{"compound": "wurtzite AlN", "space_group": "P6_3mc", "system": "substitutional Ca on the Al site adjacent to the N vacancy (CaAl–VN), total spin moment of 1 μB in the -1 charge state and 0 μB in the -2 charge state", "method": "r²SCAN", "remark": "a lower electronic state was found; such values missed their lab check", "luminescence band width at 0 K for capture of a hole by the defect with charge -2 [eV]": 0.53}
{"compound": "monoclinic Ga2O3", "system": "substitutional Be on the Ga site (BeGa), Ga site with 4 O ligands, mean bond length 1.84 Å, net spin moment 2 μB when the charge is +1 and 1 μB when it is 0", "method": "DD-r2SCAN", "remark": "the same atoms are lower as another defect; such values missed their lab check", "full width at half maximum of the emission band at 0 K for electron capture at charge +1 [eV]": 0.58}
{"compound": "4H-SiC", "space_group": "P63mc", "system": "Cl on C's site next to interstitial C, on the hexagonal site of C, net spin 0 μB at charge +1 and 1 μB at charge 0, in a metastable form at charge +1", "method": "r²SCAN", "remark": "it has rearranged away from the named sites; such values missed their lab check", "luminescence band width at 0 K for capture of a hole by the defect with charge 0 [eV]": 0.42}
{"compound": "monoclinic ZrO2", "space_group": "P2_1/c", "system": "substitutional As on the Zr site (AsZr), total spin moment of 1 μB in the -2 charge state and 0 μB in the -3 charge state", "method": "HISS", "remark": "one charge is never the lowest (negative U); the same atoms are lower as another defect; a lower electronic state was found; the host also self-traps holes; such values missed their lab check", "luminescence band width at 0 K for capture of a hole by the defect with charge -3 [eV]": 0.52}
{"compound": "monoclinic HfO2", "space_group": "P2_1/c", "system": "substitutional Ti on the Hf site adjacent to a N interstitial (Ti_Hf–N_i), total magnetic moment 0 μB for q = +3 and 1 μB for q = +2, metastable configuration at q = +3", "method": "HSE", "remark": "such values missed their lab check", "full width at half maximum of the emission band at 0 K for electron capture at charge +3 [eV]": 0.61}
{"compound": "low quartz (SiO2)", "system": "substitutional Ga on the Si site adjacent to substitutional Zr on the Si site (GaSi–ZrSi), total spin moment of 1 μB in the 0 charge state and 0 μB in the -1 charge state", "method": "DD-r2SCAN", "remark": "the pair isn't bound at some charges; such values missed their lab check", "full width at half maximum of the emission band at 0 K for electron capture at charge 0 [eV]": 0.65, "luminescence band width at 0 K for capture of a hole by the defect with charge -1 [eV]": 0.63}